First-principles data

Q: What does MACE-MPA-0 (machine-learned potential) give for MnFe4Co2Pt (space group I4/mmm, no. 139)?
A: The Hill shear modulus is 45.38 GPa, the VRH-averaged elastic modulus E is 125.8 GPa, the second-order elastic constant C11 is 210.8 GPa, the second-order elastic constant C12 is 160.4 GPa, the second-order elastic constant C13 is 184.0 GPa and the second-order elastic constant C33 is 184.3 GPa.

Q: What does SevenNet-0 (machine-learned potential) give for Fe2CoB2 (space group Immm, no. 71)?
A: The Hill shear modulus is 92.24 GPa, the VRH-averaged elastic modulus E is 248.4 GPa, the Poisson's ratio ν_H in the Hill approximation is 0.346, the speed of sound (longitudinal, polycrystalline) is 7.306 km s⁻¹, the shear sound speed (polycrystalline) is 3.542 km s⁻¹ and the elastic Debye temperature θ_D is 576.6 K.

Task: estimate the PET-OMat-S (machine-learned potential) result for La3Ag3Si2Ge (space group P-62m, no. 189).
Answer: Hill shear modulus 32.29 GPa, VRH-averaged elastic modulus E 83.31 GPa, second-order elastic constant C11 93.08 GPa, second-order elastic constant C12 37.20 GPa, second-order elastic constant C13 58.53 GPa and second-order elastic constant C33 114.8 GPa

Task: estimate the MACE-MPA-0 (machine-learned potential) result for Rb2MgH4 (space group I4/mmm, no. 139).
Answer: Hill shear modulus 13.77 GPa, VRH-averaged elastic modulus E 34.63 GPa, second-order elastic constant C11 41.46 GPa, second-order elastic constant C12 13.22 GPa, second-order elastic constant C13 14.65 GPa and second-order elastic constant C33 46.98 GPa

Task: estimate the SevenNet-l3i5 (machine-learned potential) result for CsScSSe (space group R3m).
Answer: Hill shear modulus 22.17 GPa, VRH-averaged elastic modulus E 56.24 GPa, second-order elastic constant C11 71.62 GPa, second-order elastic constant C12 24.21 GPa, second-order elastic constant C13 23.90 GPa and second-order elastic constant C33 76.55 GPa

Q: What does PET-OMAD-S (machine-learned potential) give for Au4Ag2Bi3 (space group C2/m, no. 12)?
A: The Hill shear modulus is 15.23 GPa, the VRH-averaged elastic modulus E is 43.23 GPa, the Poisson's ratio ν_H in the Hill approximation is 0.419, the speed of sound (longitudinal, polycrystalline) is 2.787 km s⁻¹, the shear sound speed (polycrystalline) is 1.041 km s⁻¹ and the elastic Debye temperature θ_D is 126.7 K.

Task: estimate the BEEF-vdW result for Cs2NaGaBr6 (space group Fm-3m, no. 225).
Answer: Hill shear modulus 9.31 GPa, VRH-averaged elastic modulus E 23.29 GPa, second-order elastic constant C11 27.76 GPa, second-order elastic constant C12 9.46 GPa and second-order elastic constant C44 9.42 GPa

Q: What does rev-vdW-DF2 give for Se2Br (space group C2/m, no. 12) (keeping the Se2Cl lattice)?
A: The Hill shear modulus is 14.99 GPa, the VRH-averaged elastic modulus E is 39.78 GPa and the Poisson's ratio ν_H in the Hill approximation is 0.327.

Q: What does PET-OMAD-S (machine-learned potential) give for Sc2Au2Zn3 (space group C2/m)?
A: The Hill shear modulus is 39.91 GPa, the VRH-averaged elastic modulus E is 106.2 GPa, the Poisson's ratio ν_H in the Hill approximation is 0.330, the speed of sound (longitudinal, polycrystalline) is 4.095 km s⁻¹, the shear sound speed (polycrystalline) is 2.061 km s⁻¹ and the elastic Debye temperature θ_D is 266.7 K.

Q: What does MEAM (force field) give for Ti2Pt3 (space group Cmcm)?
A: The Hill shear modulus is 79.06 GPa, the VRH-averaged elastic modulus E is 212.3 GPa, the Poisson's ratio ν_H in the Hill approximation is 0.342, the speed of sound (longitudinal, polycrystalline) is 4.769 km s⁻¹, the shear sound speed (polycrystalline) is 2.335 km s⁻¹ and the elastic Debye temperature θ_D is 312.5 K.

Task: estimate the DFT-PBEsol result for Ti2SiGeO8 (space group I-4m2) (on the lattice of Hf2SiGeO8).
Answer: Hill shear modulus 56.78 GPa, VRH-averaged elastic modulus E 148.2 GPa, second-order elastic constant C11 198.1 GPa, second-order elastic constant C12 28.66 GPa and second-order elastic constant C13 111.1 GPa

Q: What does PET-OMat-S (machine-learned potential) give for IrZn2Cu4 (space group R3m, no. 160)?
A: The Hill shear modulus is 42.40 GPa, the VRH-averaged elastic modulus E is 115.3 GPa, the second-order elastic constant C11 is 216.8 GPa, the second-order elastic constant C12 is 114.1 GPa, the second-order elastic constant C13 is 90.60 GPa and the second-order elastic constant C33 is 209.8 GPa.

Q: What does SevenNet-0+D3(BJ) (machine-learned potential) give for C6H8FNS2 (space group P41)?
A: The Hill shear modulus is 2.74 GPa, the VRH-averaged elastic modulus E is 7.61 GPa, the second-order elastic constant C11 is 13.61 GPa, the second-order elastic constant C12 is 12.15 GPa, the second-order elastic constant C13 is 10.57 GPa and the second-order elastic constant C33 is 11.51 GPa.

Q: What does SevenNet-0 (machine-learned potential) give for Y3Co7Ni2 (space group R-3m, no. 166)?
A: The Hill shear modulus is 36.31 GPa, the VRH-averaged elastic modulus E is 99.15 GPa, the second-order elastic constant C11 is 173.8 GPa, the second-order elastic constant C12 is 111.8 GPa, the second-order elastic constant C13 is 88.22 GPa and the second-order elastic constant C33 is 181.6 GPa.

Task: estimate the DFT-PBEsol result for K4Na2AsBi (space group P-6m2, no. 187).
Answer: Hill shear modulus 9.42 GPa, VRH-averaged elastic modulus E 23.46 GPa, second-order elastic constant C11 30.55 GPa, second-order elastic constant C12 11.04 GPa, second-order elastic constant C13 6.85 GPa and second-order elastic constant C33 28.03 GPa

Q: What does MACE-MPA-0 (machine-learned potential) give for WRu2Ni (space group P4/mmm, no. 123)?
A: The Hill shear modulus is 145.1 GPa, the VRH-averaged elastic modulus E is 377.8 GPa, the second-order elastic constant C11 is 502.2 GPa, the second-order elastic constant C12 is 213.9 GPa, the second-order elastic constant C13 is 255.2 GPa and the second-order elastic constant C33 is 406.6 GPa.